Task: estimate the r2SCAN result for N in an interstitial position (N(i)) in rhodium monosilicide [Pnma, No. 62].
Answer: relaxation volume (192-site supercell) 9.9 Å³, distance from the defect atom to the nearest Si atom 1.73 Å and Bader charge of the N defect atom -2.13 e

Q: What does PBEsol give for interstitial Ag in diamond-cubic Ge [Fd-3m] (in the lowest form on its migration path) (remark: the same calculation in r2SCAN missed its lab check)?
A: The relaxation volume (charge +1, Fermi level at the valence band top) is 18.3 Å³ and the relaxation volume (charge +1, Fermi level at the conduction band bottom) is 25.4 Å³.

Task: estimate the r2SCAN result for a Rh vacancy (V(Rh)) in face-centered cubic metallic rhodium (at the global minimum of its migration energy profile) (remark: the same calculation in PBEsol missed its lab check).
Answer: relaxation volume -4.9 Å³

Task: estimate the HSE06 result for Cu on B's site in BN [F-43m] (in its lowest form at each charge) (remark: not checked against measurements).
Answer: relaxation volume (charge 0) 8.7 Å³, slope of the formation energy with tensile biaxial strain in the (001) plane (charge 0, minimum over orientations) -389 meV/%, slope of the formation energy with tensile biaxial strain in the (001) plane (charge 0, maximum over orientations) -318 meV/%, slope of the formation energy with tensile strain under uniaxial stress along [110] (charge 0, minimum over orientations) -254 meV/% and slope of the formation energy with tensile strain under uniaxial stress along [110] (charge 0, maximum over orientations) -139 meV/%

Task: estimate the RPBE result for the Sn–vacancy complex (Sn(W)–V(W)) in bcc wolfram (at the global minimum of its migration energy profile) (remark: the same calculation in PBEsol missed its lab check).
Answer: relaxation volume -1.8 Å³

Q: What does HSE06 give for P in an interstitial position (P(i)) in wurtzite gallium(III) nitride (at the global minimum of its migration energy profile) (remark: not checked against measurements)?
A: The relaxation volume (charge +3, Fermi level at the valence band top) is 19.2 Å³ and the relaxation volume (charge +3, Fermi level at the conduction band bottom) is 37.5 Å³.

Q: What does HSE06 give for Mg in an interstitial position (Mg(i)) in 4H-carborundum (at the global minimum of its migration energy profile) (remark: not checked against measurements)?
A: The relaxation volume (charge +2, Fermi level at the valence band top) is 10.0 Å³ and the relaxation volume (charge +2, Fermi level at the conduction band bottom) is 10.8 Å³.

Task: estimate the RPBE result for a substitutional P impurity (P(Fe)) in ferrite (elemental iron) (remark: this method missed its lab check).
Answer: relaxation volume 0.8 Å³, slope of the formation energy with tensile biaxial strain in the (110) plane -10 meV/% and slope of the formation energy with tensile strain under uniaxial stress along [100] -3 meV/%

Q: What does r2SCAN give for off-center Cl on Ni's site in Ni2Al3 [P-3m1]?
A: The relaxation volume (180-site supercell) is 14.0 Å³, the distance from the defect atom to the nearest Al atom is 2.12 Å, the displacement of the Cl defect atom from the center of its site is 0.70 Å and the Bader charge of the Cl defect atom is -1.18 e.

Q: What does r2SCAN give for O in an interstitial position (O(i)) in trinickel aluminide [Pm-3m, No. 221] (most favorable position, O surrounded by 4 Ni and 2 Al atoms) (remark: run without spin, though r2SCAN would give the crystal moments; rough, from a coarse k-mesh)?
A: The relaxation volume is 8.9 Å³.

Task: estimate the r2SCAN result for a Cl dopant on a La site (Cl(La)) in Al2La [Fd-3m, No. 227].
Answer: relaxation volume (192-site supercell) 5.1 Å³, distance from the defect atom to the nearest La atom 3.05 Å and Bader charge of the Cl defect atom -0.85 e

Task: estimate the DD-r2SCAN result for the Si–H complex (Si(In)–H(i)) in CuAu-I ordered In0.5Ga0.5As [P-4m2, No. 115] (ordered phase of the alloy, minimum-energy defect configuration at each q) (remark: not checked against measurements).
Answer: relaxation volume (charge 0) -11.7 Å³, slope of the formation energy with tensile biaxial strain in the (001) plane (charge 0) 45 meV/%, slope of the formation energy with tensile strain under uniaxial stress along [100] of the tetragonal cell (charge 0, minimum over orientations) 18 meV/% and slope of the formation energy with tensile strain under uniaxial stress along [100] of the tetragonal cell (charge 0, maximum over orientations) 26 meV/%

Task: estimate the DD-r2SCAN result for interstitial Os in diamond cubic Si [Fd-3m] (in its lowest form at each charge).
Answer: relaxation volume (charge 0) 1.1 Å³, slope of the formation energy with tensile biaxial strain in the (001) plane (charge 0) -9 meV/% and slope of the formation energy with tensile strain under uniaxial stress along [110] (charge 0) -4 meV/%

Task: estimate the RPBE result for Pd on Ru's site next to a vacancy of Ru in hcp Ru [P63/mmc] (in the lowest form on its migration path) (remark: a rival form or path lies close; the same calculation in PBEsol missed its lab check).
Answer: relaxation volume -2.6 Å³

Q: What does r2SCAN give for interstitial O next to interstitial O in HfO2 [Pca21] (in its lowest form at each charge) (remark: not checked against measurements)?
A: The relaxation volume (charge +2, Fermi level at the valence band top) is 17.5 Å³, the relaxation volume (charge +2, Fermi level at the conduction band bottom) is 21.0 Å³, the slope of the formation energy with tensile biaxial strain in the (001) plane (charge +2, Fermi level at the valence band top) is -270 meV/% and the slope of the formation energy with tensile strain under uniaxial stress along [100] (charge +2, Fermi level at the valence band top) is -119 meV/%.

Q: What does r2SCAN give for the W–vacancy complex (W(In)–V(In)) in indium gallium zinc oxide [P2/m, No. 10] (ordered-cation model, ground-state structure for each q) (remark: not checked against measurements)?
A: The relaxation volume (charge +1, Fermi level at the valence band top) is -0.5 Å³ and the relaxation volume (charge +1, Fermi level at the conduction band bottom) is 2.7 Å³.

Task: estimate the HSE06 result for Ru in an interstitial position (Ru(i)) in zinc-blende gallium(III) arsenide [F-43m, No. 216] (lowest-energy configuration for each charge state).
Answer: relaxation volume (charge 0) 8.7 Å³, slope of the formation energy with tensile biaxial strain in the (001) plane (charge 0) -45 meV/% and slope of the formation energy with tensile strain under uniaxial stress along [110] (charge 0) -22 meV/%

Task: estimate the HSE06 result for Y on Sn's site in rutile SnO2 [P42/mnm] (in its lowest form at each charge) (remark: not checked against measurements).
Answer: relaxation volume (charge -1, Fermi level at the valence band top) 10.2 Å³, relaxation volume (charge -1, Fermi level at the conduction band bottom) 1.4 Å³, slope of the formation energy with tensile biaxial strain in the (001) plane (charge -1, Fermi level at the valence band top) -139 meV/% and slope of the formation energy with tensile strain under uniaxial stress along [100] (charge -1, Fermi level at the valence band top) -29 meV/%

Task: estimate the DD-r2SCAN result for the vacancy–vacancy complex (V(Al)–V(O)) in rhombohedral perovskite lanthanum aluminum oxide (lowest-energy configuration for each charge state) (remark: rough, as the host's stress is far from linear; not checked against measurements).
Answer: relaxation volume (charge -1, Fermi level at the valence band top) 3.6 Å³, relaxation volume (charge -1, Fermi level at the conduction band bottom) 4.9 Å³, slope of the formation energy with tensile biaxial strain in the (001) plane (charge -1, Fermi level at the valence band top) -58 meV/%, slope of the formation energy with tensile strain under uniaxial stress along [100] (charge -1, Fermi level at the valence band top, minimum over orientations) -43 meV/% and slope of the formation energy with tensile strain under uniaxial stress along [100] (charge -1, Fermi level at the valence band top, maximum over orientations) 6 meV/%

Q: What does r2SCAN give for the P–O complex (P(Si)–O(i)) in α-quartz silicon dioxide (lowest-energy configuration for each charge state) (remark: not checked against measurements)?
A: The relaxation volume (charge +1, Fermi level at the valence band top) is 6.7 Å³, the relaxation volume (charge +1, Fermi level at the conduction band bottom) is 21.6 Å³, the slope of the formation energy with tensile biaxial strain in the (001) plane (charge +1, Fermi level at the valence band top) is 10 meV/%, the slope of the formation energy with tensile strain under uniaxial stress along [100] (charge +1, Fermi level at the valence band top, minimum over orientations) is -2 meV/% and the slope of the formation energy with tensile strain under uniaxial stress along [100] (charge +1, Fermi level at the valence band top, maximum over orientations) is 10 meV/%.

Task: estimate the r2SCAN result for H in an interstitial position (H(i)) in zinc-blende indium(III) phosphide (lowest-energy configuration for each charge state).
Answer: relaxation volume (charge -1, Fermi level at the valence band top) 0.8 Å³, relaxation volume (charge -1, Fermi level at the conduction band bottom) -12.8 Å³, slope of the formation energy with tensile biaxial strain in the (001) plane (charge -1, Fermi level at the valence band top) -3 meV/%, slope of the formation energy with tensile strain under uniaxial stress along [110] (charge -1, Fermi level at the valence band top, minimum over orientations) -7 meV/% and slope of the formation energy with tensile strain under uniaxial stress along [110] (charge -1, Fermi level at the valence band top, maximum over orientations) 4 meV/%

Q: What does r2SCAN give for Pt vacancy in Pt2Al3 [P-3m1]?
A: The relaxation volume (180-site supercell) is -3.8 Å³ and the distance from the vacant site to the nearest Al atom is 2.46 Å.

Task: estimate the HSE06 result for a substitutional Li impurity (Li(C)) in carbon [Fd-3m, No. 227] (lowest-energy configuration for each charge state).
Answer: relaxation volume (charge -1, Fermi level at the valence band top) 5.5 Å³, relaxation volume (charge -1, Fermi level at the conduction band bottom) 4.6 Å³, slope of the formation energy with tensile biaxial strain in the (001) plane (charge -1, Fermi level at the valence band top, minimum over orientations) -323 meV/%, slope of the formation energy with tensile biaxial strain in the (001) plane (charge -1, Fermi level at the valence band top, maximum over orientations) -262 meV/%, slope of the formation energy with tensile strain under uniaxial stress along [110] (charge -1, Fermi level at the valence band top, minimum over orientations) -227 meV/% and slope of the formation energy with tensile strain under uniaxial stress along [110] (charge -1, Fermi level at the valence band top, maximum over orientations) -93 meV/%

Q: What does HSE06 give for the Li–vacancy complex (Li(Zn)–V(O)) in wurtzite zinc(II) oxide [P63mc, No. 186] (lowest-energy configuration for each charge state) (remark: not checked against measurements)?
A: The relaxation volume (charge -1, Fermi level at the valence band top) is -9.4 Å³, the relaxation volume (charge -1, Fermi level at the conduction band bottom) is -12.0 Å³, the slope of the formation energy with tensile biaxial strain in the (001) plane (charge -1, Fermi level at the valence band top) is 86 meV/%, the slope of the formation energy with tensile strain under uniaxial stress along [100] (charge -1, Fermi level at the valence band top, minimum over orientations) is 12 meV/% and the slope of the formation energy with tensile strain under uniaxial stress along [100] (charge -1, Fermi level at the valence band top, maximum over orientations) is 48 meV/%.

Task: estimate the r2SCAN result for O in an interstitial position (O(i)) in PtAl [P213, No. 198].
Answer: relaxation volume (216-site supercell) 13.1 Å³, distance from the defect atom to the nearest Al atom 1.82 Å and Bader charge of the O defect atom -1.67 e

Q: What does RPBE give for a Zn dopant on a Cu site (Zn(Cu)) in theta-copper dialuminide (remark: not checked against measurements)?
A: The relaxation volume is 4.6 Å³, the slope of the formation energy with tensile biaxial strain in the (001) plane is -34 meV/% and the slope of the formation energy with tensile strain under uniaxial stress along [100] is -11 meV/%.

Task: estimate the r2SCAN result for the Cl–vacancy complex (Cl(O)–V(O)) in magnesia [Fm-3m, No. 225] (at the global minimum of its migration energy profile) (remark: a rival form or path lies close; a doubtful electronic state; not checked against measurements).
Answer: relaxation volume (charge +1, Fermi level at the valence band top) 15.7 Å³ and relaxation volume (charge +1, Fermi level at the conduction band bottom) 25.5 Å³

Q: What does r2SCAN give for the Mg–vacancy complex (Mg(Zr)–V(O)) in m-zirconium oxide (lowest-energy configuration for each charge state) (remark: not checked against measurements)?
A: The relaxation volume (charge 0) is -1.0 Å³, the slope of the formation energy with tensile biaxial strain in the (001) plane (charge 0) is 56 meV/% and the slope of the formation energy with tensile strain under uniaxial stress along [100] (charge 0) is -22 meV/%.

Task: estimate the HSE06 result for the H–O complex (H(i)–O(i)) in monoclinic gallia (lowest-energy configuration for each charge state) (remark: not checked against measurements).
Answer: relaxation volume (charge +1, Fermi level at the valence band top) 10.8 Å³, relaxation volume (charge +1, Fermi level at the conduction band bottom) 18.3 Å³, slope of the formation energy with tensile biaxial strain in the (001) plane (charge +1, Fermi level at the valence band top) -186 meV/% and slope of the formation energy with tensile strain under uniaxial stress along [100] (charge +1, Fermi level at the valence band top) -18 meV/%

Q: What does r2SCAN give for a C dopant on a La site (C(La)) in hexagonal lanthanum(III) oxide (lowest-energy configuration for each charge state) (remark: not checked against measurements)?
A: The relaxation volume (charge +1, Fermi level at the valence band top) is 3.3 Å³, the relaxation volume (charge +1, Fermi level at the conduction band bottom) is 3.6 Å³, the slope of the formation energy with tensile biaxial strain in the (001) plane (charge +1, Fermi level at the valence band top) is 217 meV/%, the slope of the formation energy with tensile strain under uniaxial stress along [100] (charge +1, Fermi level at the valence band top, minimum over orientations) is 41 meV/% and the slope of the formation energy with tensile strain under uniaxial stress along [100] (charge +1, Fermi level at the valence band top, maximum over orientations) is 41 meV/%.

Q: What does RPBE give for the Zn–vacancy complex (Zn(Ta)–V(Ta)) in theta-tantalum mononitride [P-6m2, No. 187] (at the global minimum of its migration energy profile) (remark: not checked against measurements)?
A: The relaxation volume is -3.7 Å³, the local moment on the solute is 0.0 μB and the change in the total moment from the defect is 0.0 μB.

Q: What does HSE06 give for an Ag dopant on a Ge site (Ag(Ge)) in rutile germanium oxide [P42/mnm, No. 136] (lowest-energy configuration for each charge state) (remark: not checked against measurements)?
A: The relaxation volume (charge -1, Fermi level at the valence band top) is 9.8 Å³ and the relaxation volume (charge -1, Fermi level at the conduction band bottom) is 1.3 Å³.